## MnP-type MoAs, r2SCAN structure, axes b < a < c
DFT (r2SCAN) results
ballistic conductance per area (across the (001) plane): 0.311 ×10¹⁵ S/m²
ballistic conductance per area (across the (100) plane): 0.449 ×10¹⁵ S/m²
ballistic conductance per area (across the (010) plane): 0.411 ×10¹⁵ S/m²
ballistic conductance per area (across the (110) plane): 0.421 ×10¹⁵ S/m²
ballistic conductance per area (across the (101) plane): 0.392 ×10¹⁵ S/m²
ballistic conductance per area (across the (011) plane): 0.396 ×10¹⁵ S/m²

## YB4 (P4/mbm), r2SCAN structure
DFT (r2SCAN) results
ballistic conductance per area (across the (001) plane): 0.329 ×10¹⁵ S/m²
ballistic conductance per area (across the (100) plane): 0.206 ×10¹⁵ S/m²
ballistic conductance per area (across the (110) plane): 0.200 ×10¹⁵ S/m²
ballistic conductance per area (across the (101) plane): 0.298 ×10¹⁵ S/m²
ballistic conductance per area (across the (111) plane): 0.279 ×10¹⁵ S/m²

## Lu2Pd2In (P4/mbm), r2SCAN structure
hybrid DFT (HSE06) results
ballistic conductance per area (across the (001) plane): 0.374 ×10¹⁵ S/m²
ballistic conductance per area (across the (100) plane): 0.256 ×10¹⁵ S/m²
ballistic conductance per area (across the (110) plane): 0.235 ×10¹⁵ S/m²
ballistic conductance per area (across the (101) plane): 0.385 ×10¹⁵ S/m²
ballistic conductance per area (across the (111) plane): 0.373 ×10¹⁵ S/m²

## LiCu2Ge (Fm-3m), r2SCAN structure
DFT (r2SCAN) results
ballistic conductance per area (across the (001) plane): 0.811 ×10¹⁵ S/m²
ballistic conductance per area (across the (110) plane): 0.791 ×10¹⁵ S/m²
ballistic conductance per area (across the (111) plane): 0.807 ×10¹⁵ S/m²

## LaRh2B2C (I4/mmm), r2SCAN structure
r2SCAN + SOC results
ballistic conductance per area (across the (001) plane): 0.419 ×10¹⁵ S/m²
ballistic conductance per area (across the (100) plane): 0.569 ×10¹⁵ S/m²
ballistic conductance per area (across the (110) plane): 0.555 ×10¹⁵ S/m²
ballistic conductance per area (across the (101) plane): 0.547 ×10¹⁵ S/m²
ballistic conductance per area (across the (111) plane): 0.546 ×10¹⁵ S/m²

## SrZn2 (Imma), r2SCAN structure, axes a < c < b
hybrid DFT (HSE06) results
ballistic conductance per area (across the (001) plane): 0.391 ×10¹⁵ S/m²
ballistic conductance per area (across the (100) plane): 0.392 ×10¹⁵ S/m²
ballistic conductance per area (across the (010) plane): 0.396 ×10¹⁵ S/m²
ballistic conductance per area (across the (110) plane): 0.390 ×10¹⁵ S/m²
ballistic conductance per area (across the (101) plane): 0.396 ×10¹⁵ S/m²
ballistic conductance per area (across the (011) plane): 0.391 ×10¹⁵ S/m²

## Zr5GeSb3 (P6_3/mcm), r2SCAN structure
LAK results
ballistic conductance per area (across the (0001) plane): 0.365 ×10¹⁵ S/m²
ballistic conductance per area (across the (10-10) plane): 0.253 ×10¹⁵ S/m²
ballistic conductance per area (across the (11-20) plane): 0.255 ×10¹⁵ S/m²
ballistic conductance per area (across the (10-11) plane): 0.327 ×10¹⁵ S/m²

## SrPd2As2 (I4/mmm), r2SCAN structure
LAK results
ballistic conductance per area (across the (001) plane): 0.583 ×10¹⁵ S/m²
ballistic conductance per area (across the (100) plane): 0.461 ×10¹⁵ S/m²
ballistic conductance per area (across the (110) plane): 0.460 ×10¹⁵ S/m²
ballistic conductance per area (across the (101) plane): 0.479 ×10¹⁵ S/m²
ballistic conductance per area (across the (111) plane): 0.469 ×10¹⁵ S/m²

## YMgPd (P-62m), r2SCAN structure
LAK results
ballistic conductance per area (across the (0001) plane): 0.587 ×10¹⁵ S/m²
ballistic conductance per area (across the (10-10) plane): 0.329 ×10¹⁵ S/m²
ballistic conductance per area (across the (11-20) plane): 0.327 ×10¹⁵ S/m²
ballistic conductance per area (across the (10-11) plane): 0.552 ×10¹⁵ S/m²

## anti-ThCr2Si2-type La2BiO2, r2SCAN structure
DFT-PBEsol results
ballistic conductance per area (across the (001) plane): 0.00917 ×10¹⁵ S/m²
ballistic conductance per area (across the (100) plane): 0.280 ×10¹⁵ S/m²
ballistic conductance per area (across the (110) plane): 0.362 ×10¹⁵ S/m²
ballistic conductance per area (across the (101) plane): 0.270 ×10¹⁵ S/m²
ballistic conductance per area (across the (111) plane): 0.355 ×10¹⁵ S/m²

## α-NbPt3, r2SCAN structure, axes a < c < b
DFT-PBEsol results
ballistic conductance per area (across the (111) plane): 0.512 ×10¹⁵ S/m²

## Chevrel phase CaMo6S8, r2SCAN structure
LAK results
ballistic conductance per area (across the (0001) plane): 0.237 ×10¹⁵ S/m²
ballistic conductance per area (across the (10-10) plane): 0.188 ×10¹⁵ S/m²
ballistic conductance per area (across the (11-20) plane): 0.186 ×10¹⁵ S/m²
ballistic conductance per area (across the (10-11) plane): 0.208 ×10¹⁵ S/m²

## CaZn2Si2 (I4/mmm), r2SCAN structure
LAK results
ballistic conductance per area (across the (001) plane): 0.218 ×10¹⁵ S/m²
ballistic conductance per area (across the (100) plane): 0.284 ×10¹⁵ S/m²
ballistic conductance per area (across the (110) plane): 0.273 ×10¹⁵ S/m²
ballistic conductance per area (across the (101) plane): 0.281 ×10¹⁵ S/m²
ballistic conductance per area (across the (111) plane): 0.273 ×10¹⁵ S/m²

## BaGe3 (P6_3/mmc), r2SCAN structure
DFT-PBEsol results
ballistic conductance per area (across the (0001) plane): 0.680 ×10¹⁵ S/m²
ballistic conductance per area (across the (10-10) plane): 0.191 ×10¹⁵ S/m²
ballistic conductance per area (across the (11-20) plane): 0.197 ×10¹⁵ S/m²
ballistic conductance per area (across the (10-11) plane): 0.561 ×10¹⁵ S/m²

## h-Al2Ti, with the a axis shorter than b
TASK results
remark: not checked against measurements
ballistic conductance per area (across the (001) plane): 0.335 ×10¹⁵ S/m²
ballistic conductance per area (across the (100) plane): 0.470 ×10¹⁵ S/m²
ballistic conductance per area (across the (010) plane): 0.396 ×10¹⁵ S/m²
ballistic conductance per area (across the (110) plane): 0.456 ×10¹⁵ S/m²
ballistic conductance per area (across the (101) plane): 0.422 ×10¹⁵ S/m²
ballistic conductance per area (across the (011) plane): 0.343 ×10¹⁵ S/m²

## LiRuIn2 (Fm-3m)
LAK results
remark: not checked against measurements
ballistic conductance per area (across the (001) plane): 0.766 ×10¹⁵ S/m²
ballistic conductance per area (across the (110) plane): 0.756 ×10¹⁵ S/m²
ballistic conductance per area (across the (111) plane): 0.745 ×10¹⁵ S/m²
ballistic conductance per area (mean over all planes): 0.758 ×10¹⁵ S/m²

## Pd3Pb2As (Cmc21), r2SCAN structure, axes c < b < a
hybrid DFT (HSE06) results
ballistic conductance per area (across the (111) plane): 0.315 ×10¹⁵ S/m²

## La2Ni5C3 (P4/mbm), r2SCAN structure
DFT (r2SCAN) results
ballistic conductance per area (across the (001) plane): 0.0953 ×10¹⁵ S/m²
ballistic conductance per area (across the (100) plane): 0.0963 ×10¹⁵ S/m²
ballistic conductance per area (across the (110) plane): 0.0899 ×10¹⁵ S/m²
ballistic conductance per area (across the (101) plane): 0.0982 ×10¹⁵ S/m²
ballistic conductance per area (across the (111) plane): 0.0984 ×10¹⁵ S/m²

## NiPdGe (P4/nmm), r2SCAN structure
DFT (r2SCAN) results
ballistic conductance per area (across the (001) plane): 0.249 ×10¹⁵ S/m²
ballistic conductance per area (across the (100) plane): 0.294 ×10¹⁵ S/m²
ballistic conductance per area (across the (110) plane): 0.288 ×10¹⁵ S/m²
ballistic conductance per area (across the (101) plane): 0.286 ×10¹⁵ S/m²
ballistic conductance per area (across the (111) plane): 0.277 ×10¹⁵ S/m²

## α-ZrSb2, r2SCAN structure, axes c < a < b
r2SCAN + SOC results
ballistic conductance per area (across the (001) plane): 0.0831 ×10¹⁵ S/m²
ballistic conductance per area (across the (100) plane): 0.0642 ×10¹⁵ S/m²
ballistic conductance per area (across the (010) plane): 0.109 ×10¹⁵ S/m²
ballistic conductance per area (across the (110) plane): 0.0796 ×10¹⁵ S/m²
ballistic conductance per area (across the (101) plane): 0.0827 ×10¹⁵ S/m²
ballistic conductance per area (across the (011) plane): 0.0860 ×10¹⁵ S/m²

## NiAs2 (Pbca), r2SCAN structure, axes a < b < c
LAK results
ballistic conductance per area (across the (111) plane): 0.104 ×10¹⁵ S/m²

## Li2Pd3B (P4332), r2SCAN structure
DFT-PBEsol results
ballistic conductance per area (across the (001) plane): 0.339 ×10¹⁵ S/m²
ballistic conductance per area (across the (110) plane): 0.336 ×10¹⁵ S/m²
ballistic conductance per area (across the (111) plane): 0.336 ×10¹⁵ S/m²

## YPtSi (Pnma), r2SCAN structure, axes b < a < c
LAK results
ballistic conductance per area (across the (001) plane): 0.367 ×10¹⁵ S/m²
ballistic conductance per area (across the (100) plane): 0.372 ×10¹⁵ S/m²
ballistic conductance per area (across the (010) plane): 0.587 ×10¹⁵ S/m²
ballistic conductance per area (across the (110) plane): 0.533 ×10¹⁵ S/m²
ballistic conductance per area (across the (101) plane): 0.370 ×10¹⁵ S/m²
ballistic conductance per area (across the (011) plane): 0.552 ×10¹⁵ S/m²

## SrAu5 (P6/mmm), r2SCAN structure
r2SCAN + SOC results
ballistic conductance per area (across the (0001) plane): 0.645 ×10¹⁵ S/m²
ballistic conductance per area (across the (10-10) plane): 0.410 ×10¹⁵ S/m²
ballistic conductance per area (across the (11-20) plane): 0.425 ×10¹⁵ S/m²
ballistic conductance per area (across the (10-11) plane): 0.587 ×10¹⁵ S/m²